Relaxed structures from a DFT study of these cases:
- Mg on Ga's site with added H near the interface of SiO2 on the polar faces of GaN
- Mg on Ga's site near the interface of SiO2 on the polar faces of GaN

They can include metastable forms and reference structures, such as a clean host or a free molecule. Learned potentials proposed many of the starting structures, and made any amorphous part.

A periodic cell (Ga78H7MgN75O73Si33), relaxed in r2SCAN:
267
Lattice="11.4786 0 0 -0.4415 11.4701 0 0.483 -0.349 25.1699" pbc="T T T"
N 2.302 8.857 0.426
N 8.46 7.211 0.504
N 4.591 11.122 0.593
N 9.382 4.19 0.689
N 6.248 4.89 0.735
N 3.223 5.742 0.707
N 0.119 6.487 0.704
N 5.411 8.021 0.678
N 1.886 0.471 0.839
N 1.01 3.478 0.841
N 10.711 9.573 0.811
N 7.721 10.365 0.836
N 10.315 1.2 0.895
N 7.196 1.938 0.886
N 4.108 2.733 0.958
Ga 10.258 7.744 1.239
Ga 4.071 9.357 1.21
Ga 3.716 0.893 1.342
Ga 8.014 5.438 1.255
Ga 1.88 7.071 1.256
Ga 7.197 8.558 1.316
Ga 1.029 10.099 1.31
Ga 6.754 0.127 1.37
Ga 8.976 2.44 1.429
Ga 2.761 4.006 1.432
Ga 11.122 4.748 1.354
Ga 4.997 6.211 1.364
Ga 0.563 1.713 1.494
Ga 5.878 3.196 1.518
Ga 9.458 10.899 1.478
N 8.057 5.495 3.241
N 1.898 7.054 3.238
N 10.258 7.783 3.227
N 4.087 9.326 3.209
N 6.743 0.134 3.328
N 3.673 0.901 3.322
N 11.144 4.73 3.312
N 4.985 6.264 3.304
N 7.189 8.544 3.272
N 1.019 10.079 3.272
N 0.58 1.686 3.414
N 8.947 2.442 3.382
N 5.864 3.2 3.431
N 2.763 3.986 3.363
N 9.421 10.855 3.401
Ga 3.214 5.779 3.944
Ga 0.123 6.528 3.896
Ga 8.517 7.258 3.902
Ga 5.404 8.057 3.913
Ga 2.344 8.823 3.924
Ga 10.741 9.547 3.936
Ga 7.634 10.338 3.934
Ga 1.909 0.384 3.961
Ga 10.286 1.177 4.018
Ga 7.184 1.909 4.004
Ga 4.079 2.688 3.999
Ga 0.997 3.482 3.993
Ga 9.373 4.244 3.957
Ga 6.313 5.005 3.975
Ga 4.537 11.089 3.951
N 1.888 0.385 5.916
N 7.165 1.918 5.942
N 4.072 2.701 5.949
N 0.994 3.464 5.925
N 9.37 4.242 5.909
N 6.306 5.006 5.92
N 3.227 5.769 5.888
N 0.132 6.521 5.87
N 8.526 7.266 5.863
N 5.43 8.061 5.89
N 2.343 8.832 5.881
N 10.74 9.559 5.893
N 7.635 10.356 5.893
N 4.535 11.1 5.909
N 10.281 1.164 5.967
Ga 7.226 8.571 6.429
Ga 8.931 2.451 6.534
Ga 11.146 4.732 6.528
Ga 1.911 7.045 6.506
Ga 10.281 7.787 6.526
Ga 9.411 10.822 6.537
Ga 6.734 0.134 6.56
Ga 3.644 0.9 6.558
Ga 0.588 1.675 6.564
Ga 5.852 3.223 6.558
Ga 2.746 4.002 6.556
Ga 8.054 5.507 6.582
Ga 4.981 6.272 6.585
Ga 4.102 9.324 6.588
Ga 1.011 10.083 6.572
H 6.613 7.702 8.304
N 1.936 7.051 8.436
N 7.279 8.473 8.44
N 6.729 0.115 8.524
N 3.616 0.926 8.511
N 0.574 1.659 8.522
N 8.903 2.437 8.464
N 5.839 3.213 8.507
N 2.697 4.009 8.498
N 11.131 4.709 8.474
N 4.995 6.24 8.522
N 10.293 7.785 8.483
N 4.04 9.383 8.519
N 9.378 10.774 8.493
N 8.034 5.499 8.554
N 0.972 10.103 8.551
Ga 10.241 1.15 9.014
Ga 0.182 6.508 9.003
Ga 7.146 1.932 9.135
Ga 4.035 2.738 9.068
Ga 9.366 4.2 9.129
Ga 2.309 8.824 9.144
Ga 4.49 11.129 9.14
Ga 1.886 0.4 9.225
Ga 0.96 3.45 9.185
Ga 6.247 4.98 9.244
Ga 3.226 5.764 9.174
Ga 8.6 7.23 9.225
Ga 10.725 9.536 9.212
Ga 7.62 10.34 9.178
Mg 5.213 8.034 9.435
N 10.206 1.165 10.893
N 0.213 6.517 10.869
N 3.971 2.771 10.955
N 7.109 1.944 11.085
N 9.343 4.198 11.07
N 3.226 5.774 11.11
N 2.358 8.807 11.099
N 7.702 10.336 11.11
N 4.502 11.158 11.133
N 0.883 3.424 11.21
N 8.497 7.266 11.188
N 1.905 0.408 11.287
N 6.201 4.958 11.27
N 10.768 9.479 11.255
N 5.433 8.081 11.471
Ga 11.094 4.838 11.605
Ga 4.087 9.37 11.637
Ga 6.769 0.15 11.708
Ga 3.722 1.061 11.742
Ga 0.409 1.568 11.701
Ga 8.904 2.408 11.668
Ga 5.707 3.121 11.733
Ga 10.343 7.587 11.693
Ga 9.508 10.891 11.685
Ga 2.702 4.009 11.799
Ga 8.003 5.438 11.778
Ga 1.886 7.004 11.785
Ga 1.074 10.035 11.918
Ga 4.899 6.263 12.04
Ga 7.244 8.604 11.953
O 10.626 6.043 13.061
O 10.933 0.315 13.19
O 4.88 2.049 13.213
H 2.695 3.954 13.326
H 1.673 6.932 13.296
O 8.937 2.007 13.437
O 6.213 11.275 13.448
O 8.18 5.308 13.569
O 7.513 8.96 13.726
O 1.486 9.773 13.66
O 4.792 6.263 13.867
Si 9.819 0.945 14.265
Si 9.602 5.583 14.253
Si 7.098 10.362 14.433
Si 4.964 2.433 14.815
O 8.489 11.165 14.803
O 6.076 3.631 14.878
O 3.191 8.078 14.89
Si 2.398 9.489 14.944
O 10.142 4.257 14.978
O 3.555 10.641 14.959
Si 3.92 6.657 15.164
O 3.518 2.936 15.333
O 9.624 6.834 15.281
O 2.773 5.509 15.394
O 10.594 1.691 15.468
O 5.431 1.201 15.743
O 0.983 3.502 15.709
O 6.106 10.237 15.725
Si 10.894 3.212 15.95
Si 2.491 4.021 15.962
O 7.366 5.851 16.037
Si 4.742 11.082 15.981
Si 6.78 4.32 16.168
O 1.543 9.549 16.302
Si 8.519 6.95 16.444
O 4.77 6.798 16.579
O 7.908 3.305 16.715
O 8.187 8.527 16.665
O 10.505 9.873 16.857
O 5.621 4.445 17.301
O 10.351 3.351 17.488
O 2.645 4.066 17.548
Si 0.498 9.588 17.508
Si 9.025 9.654 17.493
O 4.226 10.809 17.488
O 8.114 10.978 17.688
Si 5.269 5.929 17.878
O 9.116 6.469 17.87
Si 8.82 3.205 18.061
O 0.522 8.164 18.303
O 0.919 10.791 18.529
O 6.604 6.426 18.703
O 8.569 1.821 18.838
Si 2.747 4.85 18.939
O 4.068 5.797 18.945
Si 4.872 -0.173 19.02
Si 8.008 0.316 18.999
O 9.377 9.193 19.013
O 6.417 0.274 19.145
O 8.361 4.364 19.107
Si 8.14 5.973 19.07
O 1.456 5.795 19.188
O 3.988 1.165 19.276
Si 0.997 7.294 19.589
O 2.883 3.657 19.998
O 4.021 10.051 20.002
Si 1.195 -0.147 20.06
O 2.281 8.034 20.233
O 1.647 1.39 20.293
Si 3.122 2.095 20.297
O 8.143 11.073 20.344
Si 9.431 10.103 20.361
O 8.607 6.629 20.462
O 10.691 11.107 20.474
O 11.243 7.131 20.651
Si 2.872 9.368 20.935
O 1.67 10.445 21.054
Si 9.783 7.366 21.299
O 9.494 8.953 21.48
O 3.967 2.185 21.669
O 5.356 0.032 22.323
O 3.253 8.928 22.459
Si 4.842 1.469 22.801
O 9.675 6.754 22.822
O 5.739 8.955 23.392
O 4.924 4.464 23.497
O 11.069 4.586 23.527
O 2.332 5.04 23.548
O 1.127 7.646 23.495
O 6.058 2.232 23.566
O 9.781 2.226 23.603
O 8.369 4.414 23.621
O 6.981 6.561 23.645
O 1.127 1.19 23.716
O 7.79 -0.248 23.794
O 4.283 6.906 23.789
O 8.325 8.636 23.823
Si 2.294 8.701 23.769
Ga 5.604 10.693 23.77
O 9.916 10.654 23.816
O 3.708 1.028 23.945
Ga 0.766 5.896 23.913
Si 8.535 7.05 23.934
O 1.646 10.2 23.863
Si 9.797 3.766 24.033
Ga 6.609 4.002 23.956
Ga 10.862 0.895 24.091
Si 3.781 5.379 24.079
Si 5.741 7.556 24.076
Si 2.316 0.279 24.248
Si 8.45 10.171 24.234
H 7.649 1.56 25.029
H 1.503 3.075 24.987
H 11.142 9.345 24.964
H 4.67 2.41 25.113

A periodic cell (Ga78H7MgN75O73Si33), relaxed in r2SCAN:
267
Lattice="11.4786 0 0 -0.4415 11.4701 0 0.483 -0.349 25.1699" pbc="T T T"
N 2.298 8.861 0.431
N 8.453 7.215 0.508
N 4.587 11.127 0.597
N 9.373 4.197 0.695
N 6.241 4.897 0.745
N 3.218 5.748 0.718
N 0.112 6.494 0.71
N 5.405 8.024 0.686
N 1.881 0.475 0.838
N 1.004 3.483 0.844
N 10.704 9.576 0.813
N 7.715 10.368 0.836
N 10.307 1.204 0.895
N 7.188 1.943 0.891
N 4.105 2.739 0.965
Ga 10.248 7.749 1.246
Ga 4.067 9.361 1.215
Ga 3.71 0.898 1.341
Ga 8.006 5.445 1.267
Ga 1.874 7.075 1.261
Ga 7.192 8.563 1.323
Ga 1.022 10.104 1.309
Ga 6.752 0.13 1.374
Ga 8.97 2.445 1.43
Ga 2.756 4.011 1.437
Ga 11.115 4.753 1.356
Ga 4.992 6.218 1.377
Ga 0.557 1.717 1.492
Ga 5.874 3.203 1.528
Ga 9.451 10.903 1.482
N 1.891 7.055 3.246
N 10.245 7.786 3.233
N 4.084 9.33 3.217
N 6.744 0.137 3.331
N 3.668 0.905 3.32
N 11.135 4.734 3.313
N 8.046 5.503 3.258
N 4.979 6.272 3.323
N 7.183 8.549 3.276
N 1.013 10.082 3.269
N 0.576 1.688 3.411
N 8.944 2.449 3.381
N 5.861 3.208 3.444
N 2.758 3.992 3.371
N 9.415 10.858 3.403
Ga 0.11 6.532 3.898
Ga 8.503 7.27 3.927
Ga 5.408 8.069 3.927
Ga 2.337 8.827 3.922
Ga 10.735 9.551 3.939
Ga 4.537 11.097 3.948
Ga 1.904 0.386 3.958
Ga 10.281 1.181 4.016
Ga 7.184 1.911 4.006
Ga 4.075 2.689 3.998
Ga 0.987 3.484 3.989
Ga 9.365 4.249 3.961
Ga 6.305 5.012 3.993
Ga 3.207 5.784 3.951
Ga 7.631 10.334 3.956
N 1.887 0.384 5.912
N 7.167 1.924 5.942
N 4.069 2.7 5.947
N 0.985 3.465 5.919
N 9.359 4.248 5.913
N 3.226 5.769 5.912
N 0.121 6.521 5.87
N 8.509 7.272 5.881
N 5.425 8.075 5.914
N 2.335 8.831 5.878
N 10.739 9.56 5.891
N 7.635 10.345 5.901
N 4.54 11.11 5.904
N 10.28 1.172 5.96
N 6.282 5.022 5.959
Ga 8.933 2.454 6.538
Ga 2.737 3.986 6.545
Ga 11.138 4.733 6.529
Ga 1.892 7.048 6.5
Ga 10.267 7.793 6.533
Ga 9.412 10.828 6.539
Ga 6.748 0.131 6.563
Ga 3.642 0.898 6.553
Ga 0.586 1.673 6.561
Ga 5.848 3.214 6.557
Ga 8.051 5.518 6.595
Ga 4.97 6.312 6.553
Ga 7.223 8.568 6.56
Ga 4.086 9.344 6.572
Ga 1.005 10.083 6.573
N 1.923 7.035 8.428
N 6.759 0.118 8.522
N 3.624 0.915 8.503
N 0.595 1.653 8.517
N 8.916 2.447 8.467
N 5.842 3.185 8.503
N 2.678 3.952 8.484
N 11.137 4.705 8.474
N 10.282 7.786 8.485
N 7.341 8.594 8.473
N 4.05 9.383 8.501
N 0.999 10.085 8.548
N 9.456 10.828 8.485
N 8.033 5.5 8.56
N 4.951 6.132 8.595
Ga 10.267 1.171 9.021
Ga 0.15 6.514 9.003
Ga 7.166 1.913 9.135
Ga 4.04 2.714 9.074
Ga 9.374 4.21 9.134
Ga 2.335 8.801 9.138
Ga 4.516 11.139 9.12
Ga 1.897 0.384 9.223
Ga 0.943 3.425 9.193
Ga 3.074 5.677 9.178
Ga 8.524 7.288 9.195
Mg 5.556 8.267 9.187
Ga 10.741 9.538 9.202
Ga 7.711 10.345 9.155
Ga 6.317 4.888 9.266
H 4.865 6.613 9.495
N 10.227 1.174 10.899
N 0.225 6.508 10.868
N 3.983 2.752 10.958
N 7.122 1.94 11.084
N 9.354 4.195 11.072
N 3.223 5.75 11.094
N 2.367 8.787 11.088
N 7.737 10.352 11.113
N 4.526 11.137 11.11
N 0.895 3.415 11.216
N 8.51 7.26 11.18
N 10.787 9.478 11.249
N 1.922 0.396 11.284
N 6.219 4.936 11.266
N 5.476 8.038 11.302
Ga 4.126 9.318 11.509
Ga 11.103 4.832 11.612
Ga 6.793 0.138 11.697
Ga 3.741 1.031 11.738
Ga 0.426 1.556 11.719
Ga 8.917 2.405 11.672
Ga 5.718 3.099 11.745
Ga 10.348 7.588 11.671
Ga 9.53 10.894 11.684
Ga 2.713 3.985 11.808
Ga 8.022 5.444 11.777
Ga 1.893 6.994 11.786
Ga 7.261 8.602 11.91
Ga 1.094 10.021 11.914
Ga 4.918 6.265 11.994
O 10.636 6.032 13.062
O 10.961 0.326 13.193
O 4.884 2.038 13.215
H 2.719 3.945 13.332
H 1.694 6.911 13.295
O 6.655 -0.173 13.443
O 8.945 1.999 13.44
O 8.186 5.301 13.568
O 7.449 8.941 13.698
O 1.477 9.762 13.662
O 4.793 6.3 13.817
Si 9.827 0.932 14.262
Si 9.609 5.575 14.25
Si 7.087 10.356 14.411
Si 4.967 2.423 14.817
O 8.502 11.131 14.766
O 6.073 3.629 14.874
O 3.19 8.075 14.89
Si 2.398 9.487 14.94
O 10.142 4.247 14.977
O 3.552 10.642 14.961
Si 3.929 6.657 15.135
O 3.519 2.922 15.335
O 9.631 6.828 15.277
O 2.795 5.494 15.356
O 10.587 1.678 15.477
O 5.436 1.197 15.749
O 0.985 3.493 15.693
O 6.109 10.236 15.715
Si 10.896 3.203 15.947
Si 2.494 4.017 15.945
O 7.375 5.842 16.034
Si 4.744 11.076 15.979
Si 6.786 4.312 16.164
O 1.546 9.543 16.302
Si 8.525 6.945 16.439
O 4.786 6.783 16.547
O 7.913 3.295 16.709
O 8.192 8.523 16.657
O 10.508 9.871 16.855
O 5.628 4.438 17.299
O 10.357 3.349 17.485
O 2.633 4.084 17.532
Si 0.502 9.585 17.506
Si 9.028 9.65 17.487
O 4.235 10.799 17.489
O 8.117 10.975 17.681
Si 5.275 5.928 17.859
O 9.122 6.469 17.866
Si 8.825 3.202 18.055
O 0.523 8.163 18.305
O 0.925 10.789 18.526
O 6.607 6.426 18.689
O 8.576 1.818 18.834
Si 2.75 4.857 18.926
O 4.068 5.809 18.922
Si 4.879 -0.18 19.019
Si 8.013 0.314 18.993
O 9.377 9.19 19.008
O 6.423 0.271 19.143
O 8.361 4.363 19.098
Si 8.142 5.972 19.063
O 1.46 5.796 19.196
O 3.994 1.159 19.275
Si 0.996 7.295 19.593
O 2.902 3.657 19.977
O 4.029 10.047 20.004
Si 1.2 -0.144 20.055
O 2.276 8.039 20.239
O 1.649 1.396 20.281
Si 3.128 2.096 20.288
O 8.15 11.073 20.339
Si 9.436 10.101 20.356
O 8.605 6.626 20.457
O 10.698 11.102 20.471
O 11.24 7.128 20.653
Si 2.875 9.372 20.937
O 1.681 10.458 21.053
Si 9.778 7.364 21.298
O 9.492 8.951 21.477
O 3.965 2.188 21.665
O 5.349 0.036 22.329
O 3.252 8.931 22.463
Si 4.837 1.475 22.802
O 9.666 6.754 22.822
O 5.734 8.959 23.402
O 4.917 4.467 23.507
O 11.063 4.591 23.535
O 1.125 7.651 23.498
O 6.053 2.237 23.569
O 9.775 2.233 23.61
O 8.361 4.42 23.628
O 2.326 5.043 23.56
O 1.119 1.193 23.716
O 6.974 6.564 23.651
O 7.786 -0.244 23.795
O 4.277 6.91 23.796
O 8.322 8.638 23.823
Si 2.292 8.705 23.771
Ga 5.599 10.698 23.775
O 9.911 10.657 23.814
O 3.7 1.039 23.947
Ga 0.76 5.903 23.919
Si 8.529 7.052 23.936
O 1.644 10.204 23.863
Si 9.789 3.772 24.04
Ga 6.603 4.007 23.964
Ga 10.854 0.899 24.091
Si 3.775 5.383 24.089
Si 5.735 7.559 24.084
Si 2.31 0.284 24.247
Si 8.444 10.173 24.234
H 7.638 1.567 25.034
H 1.501 3.084 24.99
H 11.133 9.346 24.966
H 4.668 2.419 25.12

A periodic cell (Ga78H7MgN75O73Si33), relaxed in r2SCAN:
267
Lattice="11.4786 0 0 -0.4415 11.4701 0 0.483 -0.349 25.1699" pbc="T T T"
N 2.314 8.856 0.425
N 8.469 7.213 0.5
N 4.603 11.121 0.597
N 9.393 4.19 0.685
N 6.259 4.89 0.736
N 3.235 5.74 0.707
N 0.132 6.489 0.697
N 5.418 8.019 0.675
N 1.9 0.472 0.837
N 1.025 3.475 0.833
N 10.721 9.577 0.805
N 7.73 10.368 0.831
N 10.326 1.197 0.888
N 7.203 1.935 0.882
N 4.122 2.731 0.958
Ga 10.269 7.748 1.229
Ga 4.083 9.355 1.214
Ga 3.729 0.892 1.345
Ga 11.138 4.747 1.339
Ga 8.026 5.441 1.253
Ga 1.893 7.07 1.254
Ga 7.202 8.562 1.311
Ga 1.04 10.099 1.305
Ga 6.766 0.124 1.378
Ga 8.984 2.435 1.416
Ga 2.775 4.004 1.43
Ga 5.008 6.212 1.365
Ga 0.573 1.713 1.488
Ga 5.89 3.196 1.517
Ga 9.465 10.898 1.479
N 8.074 5.504 3.243
N 1.912 7.052 3.236
N 10.273 7.789 3.213
N 4.103 9.322 3.214
N 6.758 0.133 3.335
N 3.688 0.9 3.326
N 11.167 4.73 3.294
N 4.998 6.262 3.308
N 7.19 8.551 3.26
N 1.033 10.08 3.265
N 0.59 1.686 3.408
N 8.956 2.437 3.368
N 5.877 3.2 3.432
N 2.779 3.984 3.363
N 9.425 10.853 3.401
Ga 9.399 4.236 3.919
Ga 3.227 5.777 3.945
Ga 0.132 6.531 3.884
Ga 8.525 7.288 3.889
Ga 5.422 8.053 3.932
Ga 2.358 8.823 3.92
Ga 10.754 9.552 3.929
Ga 1.92 0.385 3.955
Ga 10.295 1.175 4.012
Ga 7.196 1.908 4.006
Ga 4.094 2.687 4.001
Ga 1.012 3.48 3.986
Ga 6.327 5.004 3.969
Ga 7.641 10.327 3.96
Ga 4.552 11.084 3.954
N 8.538 7.316 5.837
N 1.901 0.389 5.909
N 7.174 1.924 5.948
N 1.012 3.462 5.918
N 9.413 4.226 5.866
N 6.347 5.006 5.927
N 3.243 5.761 5.892
N 0.139 6.525 5.859
N 5.435 8.038 5.908
N 2.354 8.831 5.877
N 10.758 9.574 5.881
N 7.638 10.337 5.909
N 4.552 11.092 5.912
N 10.289 1.169 5.959
N 4.092 2.701 5.958
Ga 8.136 5.538 6.439
Ga 3.659 0.889 6.545
Ga 8.942 2.453 6.524
Ga 11.171 4.734 6.514
Ga 1.919 7.044 6.49
Ga 10.293 7.809 6.514
Ga 9.415 10.823 6.537
Ga 6.756 0.129 6.568
Ga 0.597 1.674 6.557
Ga 5.87 3.231 6.564
Ga 2.758 3.996 6.558
Ga 5.003 6.251 6.591
Ga 7.206 8.556 6.571
Ga 4.115 9.312 6.59
Ga 1.025 10.085 6.563
N 8.247 5.609 8.408
N 1.917 7.054 8.421
N 6.753 0.135 8.528
N 3.617 0.883 8.5
N 0.59 1.669 8.517
N 8.899 2.456 8.458
N 5.812 3.18 8.53
N 2.694 3.995 8.508
N 11.139 4.715 8.463
H 7.24 5.532 8.505
N 4.957 6.166 8.541
N 10.311 7.824 8.469
N 7.266 8.574 8.496
N 4.077 9.345 8.524
N 1.001 10.098 8.539
N 9.433 10.827 8.488
Ga 10.255 1.173 9.012
Ga 0.158 6.526 8.993
Ga 3.98 2.665 9.071
Ga 9.389 4.196 9.117
Ga 2.339 8.815 9.13
Ga 4.526 11.102 9.118
Ga 1.882 0.385 9.216
Ga 7.154 1.924 9.155
Ga 0.957 3.451 9.188
Ga 3.152 5.783 9.177
Ga 8.566 7.385 9.183
Mg 5.468 8.01 9.248
Ga 10.749 9.564 9.196
Ga 7.669 10.327 9.152
Ga 5.759 4.797 9.516
N 10.209 1.182 10.891
N 0.207 6.515 10.861
N 3.978 2.75 10.967
N 9.325 4.206 11.047
N 7.107 1.942 11.105
N 3.216 5.757 11.116
N 2.356 8.794 11.085
N 7.725 10.35 11.113
N 4.515 11.139 11.112
N 0.877 3.424 11.216
N 8.492 7.265 11.162
N 10.774 9.485 11.247
N 1.9 0.399 11.276
N 6.149 4.914 11.376
N 5.462 8.041 11.39
Ga 4.118 9.321 11.515
Ga 11.084 4.841 11.6
Ga 6.783 0.127 11.697
Ga 3.715 1.017 11.725
Ga 0.408 1.564 11.713
Ga 8.905 2.411 11.67
Ga 10.333 7.593 11.667
Ga 9.514 10.9 11.678
Ga 5.7 3.047 11.839
Ga 2.696 3.994 11.809
Ga 7.997 5.452 11.753
Ga 1.874 7.003 11.781
Ga 7.245 8.611 11.925
Ga 1.082 10.022 11.911
Ga 4.865 6.305 12.073
O 10.612 6.034 13.053
O 10.946 0.339 13.187
O 4.848 2.02 13.25
H 2.711 3.939 13.335
H 1.67 6.929 13.293
O 6.655 -0.16 13.448
O 8.945 2.026 13.44
O 8.162 5.303 13.545
O 7.475 8.962 13.709
O 1.47 9.778 13.66
O 4.771 6.301 13.891
Si 9.58 5.58 14.24
Si 9.82 0.951 14.261
Si 7.087 10.371 14.418
Si 4.937 2.423 14.849
O 8.493 11.159 14.778
O 6.046 3.627 14.882
O 3.147 8.082 14.925
Si 2.378 9.506 14.948
O 10.114 4.26 14.98
O 3.548 10.645 14.96
Si 3.892 6.673 15.191
O 9.595 6.836 15.263
O 3.491 2.928 15.356
O 2.763 5.506 15.405
O 10.58 1.694 15.477
O 0.959 3.516 15.713
O 6.103 10.244 15.717
O 5.417 1.201 15.776
Si 10.872 3.219 15.952
Si 2.469 4.023 15.977
O 7.34 5.855 16.024
Si 4.734 11.074 15.987
Si 6.757 4.325 16.168
O 1.521 9.592 16.302
Si 8.497 6.951 16.433
O 4.746 6.81 16.602
O 7.885 3.312 16.716
O 8.171 8.528 16.663
O 10.485 9.879 16.858
O 5.598 4.452 17.301
O 10.33 3.359 17.489
Si 0.48 9.602 17.51
Si 9.007 9.656 17.492
O 4.221 10.79 17.493
O 2.622 4.064 17.562
O 8.093 10.978 17.686
Si 5.249 5.932 17.891
O 9.096 6.463 17.857
Si 8.8 3.21 18.061
O 0.517 8.172 18.293
O 0.894 10.8 18.54
O 6.588 6.428 18.706
O 8.553 1.823 18.834
Si 4.857 -0.172 19.019
Si 7.99 0.32 18.997
Si 2.728 4.849 18.952
O 4.053 5.789 18.962
O 9.363 9.199 19.013
O 6.399 0.285 19.145
O 8.341 4.366 19.109
Si 8.127 5.975 19.067
O 1.44 5.799 19.191
O 3.965 1.166 19.265
Si 0.988 7.302 19.583
O 2.861 3.654 20.011
O 4.009 10.059 20.006
Si 1.178 -0.148 20.074
O 2.277 8.034 20.224
O 1.639 1.385 20.315
Si 3.114 2.092 20.301
O 8.126 11.078 20.341
Si 9.414 10.109 20.363
O 8.601 6.633 20.453
O 10.673 11.111 20.487
O 11.233 7.149 20.644
Si 2.863 9.367 20.934
O 1.652 10.432 21.059
Si 9.773 7.373 21.294
O 9.473 8.956 21.479
O 3.981 2.181 21.659
O 5.363 0.029 22.325
O 3.256 8.923 22.453
Si 4.853 1.469 22.797
O 9.673 6.755 22.815
O 5.741 8.955 23.392
O 4.934 4.463 23.495
O 11.076 4.59 23.522
O 2.342 5.037 23.547
O 1.135 7.648 23.493
O 6.07 2.233 23.56
O 9.796 2.227 23.599
O 8.378 4.413 23.618
O 6.986 6.56 23.643
O 1.138 1.187 23.712
O 7.799 -0.247 23.786
O 4.288 6.905 23.787
O 8.328 8.636 23.824
Si 2.305 8.699 23.768
Ga 5.613 10.694 23.773
O 9.925 10.652 23.807
O 3.717 1.035 23.942
Ga 0.778 5.897 23.908
Si 8.539 7.051 23.931
O 1.662 10.2 23.863
Si 9.807 3.767 24.029
Ga 6.619 4.001 23.955
Ga 10.873 0.892 24.085
Si 3.791 5.377 24.079
Si 5.746 7.556 24.075
Si 2.329 0.279 24.247
Si 8.458 10.172 24.23
H 7.65 1.553 25.025
H 1.524 3.07 24.979
H 11.151 9.354 24.959
H 4.682 2.406 25.113
